{"compound": "SnMgGe₂N₄", "space_group": "Cm", "method": "r2SCAN", "directionally averaged hole effective mass (harmonic mean) [mₑ]": 0.863}